Relaxed structures from a DFT study of Bi on Ge's site at the 90° Shockley partial in Ge (Fd-3m)

They can include metastable forms and reference structures, such as a clean host or a free molecule. Learned potentials proposed many of the starting structures, and made any amorphous part.

The defect in the dipole's cell (BiGe575, charge +1), relaxed in r2SCAN:
576
Lattice="19.6782 -19.7375 0.0104 21.9969 19.7375 -0.0297 0 0 16.0607" pbc="T T T"
Ge 20.513 -16.855 0.016
Ge 22.792 -16.016 0.014
Ge 15.746 -13.559 0.014
Ge 22.698 -13.558 0.01
Ge 18.064 -12.732 0.014
Ge 24.976 -12.692 0.007
Ge 11.008 -10.288 0.016
Ge 18.026 -10.265 0.01
Ge 24.947 -10.25 0.003
Ge 20.348 -9.447 0.008
Ge 20.375 -6.986 0.008
Ge 27.267 -6.996 -0.005
Ge 15.733 -6.157 0.002
Ge 22.699 -6.164 0.004
Ge 29.575 -6.198 0.018
Ge 8.612 -6.141 0.009
Ge 29.607 -3.753 0.027
Ge 36.34 -3.816 -0.012
Ge 15.833 -3.688 0.002
Ge 22.801 -3.703 0.005
Ge 3.831 -2.875 0.02
Ge 18.205 -2.879 0.002
Ge 25.133 -2.88 -0.004
Ge 18.517 -0.427 0.009
Ge 1.133 0.416 0.033
Ge 20.85 0.417 -0.01
Ge 35.578 2.808 0.038
Ge 7.673 2.918 -0.005
Ge 21.14 2.869 0.001
Ge 14.353 3.019 0.016
Ge 23.484 3.704 0.001
Ge 37.869 3.712 0.006
Ge 16.655 3.764 0.003
Ge 30.633 6.145 0.03
Ge 16.717 6.199 0.006
Ge 23.599 6.165 -0.001
Ge 33.004 6.942 -0.003
Ge 19.022 7.004 -0.002
Ge 25.938 6.982 0.003
Ge 12.158 9.455 -0.013
Ge 19.046 9.451 0.001
Ge 25.977 9.451 -0.002
Ge 14.458 10.249 0.023
Ge 21.348 10.281 -0.007
Ge 28.309 10.269 0.01
Ge 21.316 12.737 -0.009
Ge 28.288 12.746 -0.005
Ge 16.726 13.491 -0.012
Ge 23.619 13.565 -0.011
Ge 23.526 16.025 -0.012
Ge 18.906 16.827 -0.013
Ge 3.498 -0.412 0.082
Ge 7.951 0.45 0.072
Ge 14.436 12.68 0.058
Ge 31.926 -3.023 0.166
Ge 30.486 3.663 0.203
Ge 13.923 0.641 0.275
Ge 32.499 -0.698 0.75
Ge 11.603 0.649 1.304
Ge 34.817 -0.651 1.744
Ge 11.04 3.001 1.84
Ge 12.198 -6.08 1.943
Ge 12.234 -3.575 1.875
Ge 24.33 0.406 1.941
Ge 8.716 7.068 1.937
Ge 17.07 -16.856 2.033
Ge 19.358 -16.011 2.028
Ge 19.242 -13.555 2.02
Ge 26.125 -13.526 1.999
Ge 14.513 -12.791 2.019
Ge 21.543 -12.729 2.015
Ge 14.504 -10.294 2.01
Ge 21.505 -10.272 2.012
Ge 28.376 -10.249 1.983
Ge 16.844 -9.461 2.019
Ge 30.689 -9.498 2.003
Ge 9.837 -9.431 2.027
Ge 23.808 -9.438 2.013
Ge 30.683 -7.08 2.01
Ge 16.875 -6.981 2.022
Ge 23.834 -6.987 2.011
Ge 9.844 -6.921 2.012
Ge 19.221 -6.17 2.017
Ge 26.144 -6.17 2.004
Ge 5.035 -3.684 2.034
Ge 19.325 -3.703 2.021
Ge 26.233 -3.717 2.006
Ge 35.233 -3.042 2.014
Ge 21.673 -2.876 2.01
Ge 28.547 -2.918 2.043
Ge 7.356 -2.825 2.043
Ge 14.678 -2.816 1.987
Ge 28.796 -0.455 1.963
Ge 21.959 -0.422 1.991
Ge 17.488 0.423 2.039
Ge 39.381 0.417 1.993
Ge 4.268 2.888 2.015
Ge 17.711 2.879 2.015
Ge 24.626 2.86 2.003
Ge 34.18 3.54 2.001
Ge 20.031 3.705 2.011
Ge 27.009 3.656 2.012
Ge 6.511 3.77 1.98
Ge 13.268 3.897 1.997
Ge 27.114 6.137 2
Ge 34.167 6.06 1.997
Ge 20.139 6.161 2.007
Ge 13.296 6.302 2.011
Ge 15.606 7.031 2.014
Ge 22.457 6.996 2.005
Ge 29.5 9.449 2.021
Ge 15.611 9.458 2.027
Ge 22.496 9.457 2.004
Ge 17.903 10.274 2.01
Ge 24.816 10.284 2.003
Ge 17.869 12.715 2.011
Ge 24.794 12.75 2
Ge 20.154 13.551 2.001
Ge 27.114 13.585 2.003
Ge 20.059 16.001 1.995
Ge 22.335 16.846 1.994
Ge 22.027 19.308 2.005
Ge 32.975 -6.301 2.108
Ge 15.175 -0.385 2.085
Ge 4.672 0.436 2.088
Ge 31.716 2.756 2.15
Ge 29.472 6.95 2.057
Ge 32.968 -3.882 2.174
Ge 7.086 -0.354 2.196
Ge 31.087 0.35 2.424
Ge 11.739 -0.356 3.607
Ge 35.773 0.348 3.838
Ge 11.131 -2.764 3.91
Ge 38.186 -0.443 3.94
Ge 27.656 0.38 3.942
Ge 9.887 3.854 3.861
Ge 9.871 6.277 3.921
Ge 20.523 -16.85 4.035
Ge 22.799 -16.007 4.033
Ge 15.733 -13.583 4.021
Ge 22.694 -13.557 4.024
Ge 18.053 -12.749 4.023
Ge 24.981 -12.726 4.017
Ge 11.007 -10.3 4.028
Ge 18.023 -10.282 4.021
Ge 24.94 -10.283 4.015
Ge 20.345 -9.459 4.019
Ge 27.232 -9.466 3.998
Ge 13.336 -9.427 4.009
Ge 20.376 -6.998 4.019
Ge 27.233 -7.039 4.01
Ge 13.351 -6.922 3.985
Ge 29.544 -6.31 4.014
Ge 22.696 -6.167 4.017
Ge 8.682 -6.052 4.031
Ge 15.714 -6.13 4.027
Ge 29.571 -3.905 4.027
Ge 22.798 -3.71 4.013
Ge 15.787 -3.649 4.034
Ge 8.671 -3.53 4.023
Ge 3.801 -2.884 4.031
Ge 18.181 -2.865 4.029
Ge 25.12 -2.886 4.009
Ge 3.481 -0.421 4.038
Ge 25.342 -0.43 3.986
Ge 1.156 0.426 4.013
Ge 20.867 0.415 4.035
Ge 28.151 2.812 4.038
Ge 35.493 2.819 3.981
Ge 14.288 2.907 3.981
Ge 21.148 2.87 4.017
Ge 7.622 3.017 4.014
Ge 16.599 3.71 4.017
Ge 23.492 3.702 4.009
Ge 37.816 3.686 3.989
Ge 16.693 6.162 4.02
Ge 23.611 6.169 4.007
Ge 32.996 6.927 4.013
Ge 19.002 6.981 4.012
Ge 25.954 6.988 4.005
Ge 12.158 7.07 4.015
Ge 19.035 9.431 4.012
Ge 12.152 9.488 4.022
Ge 25.996 9.467 4.005
Ge 14.467 10.236 4.044
Ge 21.336 10.27 4.012
Ge 28.332 10.309 4.018
Ge 21.307 12.726 4.009
Ge 28.335 12.803 4.007
Ge 16.722 13.513 4.028
Ge 23.607 13.555 4.005
Ge 23.506 16.012 4.001
Ge 18.907 16.842 4.001
Ge 36.343 -3.784 4.05
Ge 18.495 -0.412 4.087
Ge 14.032 0.445 4.063
Ge 30.641 6.086 4.081
Ge 14.453 12.655 4.082
Ge 31.802 -3.011 4.183
Ge 30.597 3.579 4.164
Ge 8.05 0.629 4.3
Ge 31.236 -0.659 4.725
Ge 10.359 0.64 5.342
Ge 28.913 -0.648 5.749
Ge 39.357 0.409 5.945
Ge 10.919 2.982 5.87
Ge 17.023 -16.865 6.032
Ge 19.326 -16.027 6.036
Ge 19.228 -13.567 6.034
Ge 26.124 -13.509 6.039
Ge 14.556 -12.74 6.027
Ge 21.532 -12.741 6.032
Ge 14.528 -10.262 6.013
Ge 21.493 -10.284 6.03
Ge 28.384 -10.258 6.001
Ge 23.797 -9.458 6.022
Ge 30.684 -9.463 6.038
Ge 9.835 -9.44 6.035
Ge 16.862 -9.446 6.025
Ge 16.891 -6.977 6.022
Ge 23.815 -7.01 6.025
Ge 30.679 -7.043 6.046
Ge 9.843 -6.934 6.033
Ge 19.233 -6.167 6.024
Ge 26.121 -6.206 6.017
Ge 12.192 -6.09 6.009
Ge 26.18 -3.77 6.02
Ge 5.017 -3.703 6.027
Ge 19.34 -3.706 6.023
Ge 12.221 -3.587 5.984
Ge 28.483 -3.026 6.007
Ge 21.687 -2.876 6.022
Ge 35.174 -2.927 6.03
Ge 7.319 -2.82 6.019
Ge 34.897 -0.459 5.957
Ge 21.979 -0.424 6.034
Ge 24.313 0.422 6.014
Ge 4.277 2.901 6.028
Ge 17.693 2.871 6.028
Ge 24.621 2.875 6.02
Ge 13.229 3.741 5.998
Ge 20.021 3.697 6.018
Ge 26.992 3.689 6.018
Ge 34.316 3.665 6.024
Ge 6.525 3.794 6.043
Ge 34.233 6.142 6.012
Ge 13.264 6.186 6.006
Ge 20.134 6.158 6.019
Ge 27.103 6.16 6.019
Ge 8.733 7.047 5.956
Ge 15.571 6.985 6.029
Ge 22.457 6.986 6.014
Ge 15.594 9.423 6.047
Ge 22.494 9.448 6.015
Ge 29.494 9.459 6.027
Ge 17.895 10.242 6.021
Ge 24.814 10.272 6.012
Ge 17.873 12.683 6.019
Ge 24.788 12.738 6.009
Ge 20.15 13.553 6.015
Ge 27.104 13.571 6.01
Ge 20.063 16.011 6.012
Ge 22.343 16.851 6.009
Ge 22.044 19.318 5.983
Ge 32.979 -6.272 6.09
Ge 32.957 -3.849 6.143
Ge 14.632 -2.815 6.067
Ge 6.806 -0.383 6.129
Ge 4.505 0.434 6.068
Ge 17.315 0.427 6.095
Ge 31.993 2.797 6.131
Ge 29.457 6.97 6.05
Ge 14.89 -0.348 6.203
Ge 32.617 0.385 6.432
Ge 10.229 -0.389 7.62
Ge 27.941 0.341 7.848
Ge 10.852 -2.801 7.916
Ge 36.046 0.377 7.928
Ge 9.889 3.842 7.912
Ge 20.515 -16.854 8.041
Ge 22.794 -16.015 8.042
Ge 15.74 -13.563 8.04
Ge 22.699 -13.558 8.039
Ge 18.059 -12.734 8.043
Ge 24.977 -12.691 8.037
Ge 11.008 -10.292 8.044
Ge 18.023 -10.267 8.039
Ge 24.948 -10.25 8.033
Ge 13.346 -9.452 8.023
Ge 20.345 -9.449 8.037
Ge 27.249 -9.434 8.008
Ge 13.378 -6.964 8
Ge 20.374 -6.987 8.038
Ge 27.268 -6.994 8.025
Ge 15.732 -6.159 8.032
Ge 22.699 -6.164 8.034
Ge 29.575 -6.195 8.048
Ge 8.612 -6.14 8.038
Ge 36.328 -3.802 8.011
Ge 8.53 -3.665 8.028
Ge 15.832 -3.689 8.032
Ge 22.802 -3.703 8.034
Ge 18.205 -2.88 8.032
Ge 25.134 -2.88 8.025
Ge 18.516 -0.428 8.039
Ge 25.514 -0.435 7.957
Ge 38.35 -0.439 7.987
Ge 20.849 0.416 8.018
Ge 28.196 2.81 7.978
Ge 35.531 2.816 8.03
Ge 7.674 2.919 8.025
Ge 21.135 2.869 8.027
Ge 14.352 3.019 8.047
Ge 30.61 3.587 8.04
Ge 23.476 3.705 8.02
Ge 37.834 3.708 8.025
Ge 16.654 3.763 8.034
Ge 30.648 6.093 8.036
Ge 16.716 6.198 8.037
Ge 23.598 6.166 8.026
Ge 9.864 6.263 7.965
Ge 32.997 6.939 8.014
Ge 12.162 7.035 8.009
Ge 19.021 7.004 8.029
Ge 25.938 6.983 8.023
Ge 12.158 9.455 8.017
Ge 19.046 9.45 8.031
Ge 25.976 9.452 8.024
Ge 21.348 10.281 8.023
Ge 28.307 10.275 8.03
Ge 21.316 12.738 8.021
Ge 28.287 12.75 8.022
Ge 16.722 13.501 8.015
Ge 23.619 13.566 8.019
Ge 23.527 16.026 8.017
Ge 18.899 16.831 8.016
Ge 29.61 -3.75 8.055
Ge 3.831 -2.874 8.051
Ge 3.499 -0.411 8.112
Ge 1.135 0.416 8.061
Ge 7.951 0.451 8.102
Ge 14.458 10.249 8.053
Ge 14.435 12.68 8.086
Ge 31.921 -2.99 8.183
Ge 13.922 0.641 8.305
Ge 32.489 -0.649 8.711
Ge 11.603 0.649 9.335
Ge 34.799 -0.641 9.752
Ge 12.234 -3.575 9.905
Ge 11.04 3.001 9.872
Ge 17.071 -16.855 10.039
Ge 19.359 -16.011 10.049
Ge 19.242 -13.554 10.046
Ge 26.125 -13.526 10.029
Ge 14.514 -12.789 10.046
Ge 21.543 -12.728 10.044
Ge 14.505 -10.293 10.039
Ge 21.505 -10.272 10.041
Ge 28.375 -10.25 10.012
Ge 16.844 -9.46 10.049
Ge 30.689 -9.498 10.032
Ge 23.808 -9.438 10.042
Ge 30.681 -7.08 10.039
Ge 23.833 -6.987 10.041
Ge 9.845 -6.921 10.041
Ge 19.221 -6.169 10.047
Ge 26.143 -6.171 10.034
Ge 12.199 -6.08 9.972
Ge 26.233 -3.717 10.035
Ge 35.225 -3.03 10.04
Ge 21.674 -2.876 10.039
Ge 14.678 -2.816 10.017
Ge 28.805 -0.455 9.987
Ge 21.959 -0.422 10.019
Ge 24.33 0.405 9.964
Ge 39.38 0.417 10.014
Ge 4.268 2.888 10.044
Ge 17.711 2.879 10.046
Ge 24.624 2.86 10.012
Ge 34.181 3.543 10.024
Ge 20.031 3.705 10.04
Ge 27.006 3.659 9.987
Ge 6.511 3.77 10.01
Ge 13.268 3.897 10.028
Ge 27.112 6.139 10.019
Ge 34.167 6.062 10.014
Ge 20.139 6.161 10.036
Ge 13.296 6.302 10.041
Ge 15.605 7.032 10.045
Ge 22.457 6.996 10.033
Ge 29.469 6.954 10.039
Ge 8.716 7.067 9.967
Ge 22.496 9.457 10.034
Ge 29.499 9.452 10.033
Ge 17.903 10.274 10.037
Ge 24.816 10.284 10.03
Ge 17.869 12.716 10.034
Ge 24.794 12.75 10.03
Ge 20.154 13.552 10.03
Ge 27.114 13.585 10.032
Ge 20.059 16.002 10.02
Ge 22.335 16.846 10.022
Ge 22.026 19.308 10.031
Ge 9.838 -9.431 10.052
Ge 16.876 -6.981 10.052
Ge 32.971 -6.293 10.131
Ge 5.035 -3.685 10.064
Ge 19.325 -3.703 10.051
Ge 28.547 -2.919 10.072
Ge 7.357 -2.825 10.073
Ge 15.175 -0.385 10.115
Ge 4.672 0.436 10.119
Ge 17.488 0.423 10.069
Ge 31.715 2.752 10.094
Ge 15.61 9.459 10.056
Ge 32.96 -3.872 10.184
Ge 7.086 -0.354 10.227
Ge 31.102 0.349 10.441
Ge 11.739 -0.356 11.638
Ge 35.778 0.34 11.849
Ge 11.131 -2.764 11.94
Ge 9.886 3.854 11.892
Ge 15.74 -13.577 12.046
Ge 24.98 -12.728 12.047
Ge 24.938 -10.285 12.045
Ge 20.348 -9.458 12.049
Ge 27.23 -9.47 12.028
Ge 13.338 -9.423 12.037
Ge 20.377 -6.996 12.049
Ge 27.229 -7.044 12.04
Ge 13.352 -6.919 12.015
Ge 29.539 -6.32 12.044
Ge 22.697 -6.167 12.047
Ge 22.797 -3.71 12.043
Ge 25.119 -2.888 12.038
Ge 25.337 -0.431 12.012
Ge 38.192 -0.445 11.963
Ge 1.154 0.425 12.041
Ge 27.653 0.371 11.961
Ge 28.073 2.814 12.038
Ge 35.543 2.817 11.97
Ge 14.289 2.907 12.012
Ge 21.153 2.87 12.043
Ge 7.621 3.017 12.045
Ge 16.601 3.71 12.048
Ge 23.499 3.701 12.03
Ge 30.455 3.669 11.975
Ge 37.853 3.692 12.005
Ge 23.611 6.168 12.034
Ge 9.871 6.277 11.951
Ge 33.004 6.932 12.03
Ge 19.004 6.981 12.042
Ge 25.954 6.988 12.026
Ge 12.158 7.071 12.045
Ge 19.035 9.431 12.041
Ge 25.996 9.467 12.032
Ge 21.337 10.269 12.042
Ge 28.335 10.303 12.04
Ge 21.307 12.726 12.038
Ge 28.336 12.798 12.034
Ge 23.608 13.554 12.035
Ge 23.506 16.011 12.029
Ge 18.911 16.84 12.027
Ge 20.522 -16.851 12.06
Ge 22.798 -16.008 12.062
Ge 22.694 -13.558 12.053
Ge 18.06 -12.745 12.052
Ge 11.007 -10.294 12.057
Ge 18.027 -10.279 12.05
Ge 8.682 -6.053 12.06
Ge 15.715 -6.128 12.057
Ge 29.561 -3.917 12.056
Ge 36.35 -3.791 12.065
Ge 15.788 -3.647 12.064
Ge 8.671 -3.531 12.054
Ge 3.801 -2.886 12.061
Ge 18.182 -2.864 12.059
Ge 3.479 -0.422 12.067
Ge 18.496 -0.411 12.116
Ge 14.032 0.446 12.094
Ge 20.868 0.415 12.063
Ge 30.624 6.149 12.086
Ge 16.694 6.163 12.05
Ge 12.151 9.489 12.052
Ge 14.465 10.24 12.072
Ge 14.451 12.661 12.106
Ge 16.724 13.508 12.052
Ge 31.796 -3.039 12.202
Ge 8.05 0.629 12.331
Ge 31.22 -0.694 12.731
Ge 10.359 0.64 13.372
Ge 28.908 -0.641 13.78
Ge 10.919 2.982 13.9
Ge 28.384 -10.259 14.031
Ge 14.537 -10.244 14.043
Ge 26.121 -6.206 14.048
Ge 12.193 -6.089 14.04
Ge 12.221 -3.586 14.015
Ge 28.484 -3.024 14.038
Ge 7.318 -2.821 14.05
Ge 34.966 -0.498 13.981
Ge 24.311 0.422 14.043
Ge 39.358 0.406 13.974
Ge 13.229 3.742 14.028
Ge 20.028 3.697 14.049
Ge 34.528 3.727 14.049
Ge 13.264 6.187 14.037
Ge 20.137 6.158 14.05
Ge 27.091 6.168 14.05
Ge 34.251 6.185 14.043
Ge 8.732 7.046 13.987
Ge 22.46 6.985 14.045
Ge 22.496 9.446 14.046
Ge 24.816 10.269 14.043
Ge 17.873 12.682 14.047
Ge 24.789 12.735 14.04
Ge 20.15 13.551 14.044
Ge 27.106 13.565 14.041
Ge 20.065 16.009 14.04
Ge 22.344 16.85 14.039
Ge 22.046 19.317 14.013
Ge 17.034 -16.867 14.062
Ge 19.334 -16.026 14.066
Ge 19.23 -13.566 14.064
Ge 26.124 -13.51 14.069
Ge 14.579 -12.719 14.056
Ge 21.534 -12.74 14.063
Ge 21.494 -10.283 14.061
Ge 23.797 -9.457 14.053
Ge 30.684 -9.464 14.068
Ge 9.836 -9.439 14.067
Ge 16.87 -9.438 14.056
Ge 16.894 -6.971 14.053
Ge 23.815 -7.01 14.056
Ge 30.68 -7.044 14.076
Ge 9.843 -6.933 14.064
Ge 32.98 -6.273 14.12
Ge 19.236 -6.164 14.055
Ge 26.179 -3.769 14.051
Ge 5.017 -3.708 14.058
Ge 19.341 -3.704 14.054
Ge 35.197 -2.961 14.057
Ge 21.688 -2.875 14.053
Ge 14.632 -2.815 14.098
Ge 21.977 -0.422 14.064
Ge 4.503 0.433 14.098
Ge 17.317 0.428 14.126
Bi 31.968 2.788 14.138
Ge 4.274 2.901 14.059
Ge 17.698 2.872 14.058
Ge 24.613 2.875 14.051
Ge 26.978 3.701 14.051
Ge 6.522 3.794 14.073
Ge 15.571 6.987 14.059
Ge 29.443 6.978 14.082
Ge 15.593 9.426 14.076
Ge 29.493 9.465 14.059
Ge 17.895 10.241 14.05
Ge 32.963 -3.85 14.17
Ge 6.805 -0.384 14.16
Ge 14.891 -0.347 14.233
Ge 32.663 0.155 14.49
Ge 10.228 -0.389 15.65
Ge 10.852 -2.801 15.946
Ge 27.932 0.338 15.888
Ge 9.889 3.842 15.942
Ge 27.249 -9.435 16.039
Ge 13.378 -6.961 16.031
Ge 25.506 -0.435 15.99
Ge 38.362 -0.442 16.023
Ge 36.058 0.365 15.971
Ge 28.132 2.81 16.037
Ge 9.864 6.263 15.996
Ge 12.162 7.035 16.039
Ge 13.348 -9.45 16.055
Ge 8.529 -3.665 16.058
